[r2SCAN+rVV10] clean (111)B surface of GaAs with 2×2 reconstruction, neutral O atom on As's site, 1.66 nm² cell (remark: includes a rearrangement of the surface; the dopant has lost some of that site's bonds): mean length of the O atom's bonds to the host (in an adatom's place) = 1.85 Å, mean length of the O atom's bonds to the host (in the top atomic layer (a site that bears an adatom)) = 2.00 Å